With r²SCAN, we obtain for the I interstitial in CaLu2O4 (Pnma, orthorhombic) a partial atomic volume of a single added I atom of 55.7 Å³ and a ΔM_tot of the cell on adding one I atom of 1 μB.

Calculations on the I interstitial in Al6MoTi (P4/mmm, tetragonal) with r²SCAN (remark: with one Al atom pushed out of its site) yield a partial atomic volume of a single added I atom of 39.3 Å³.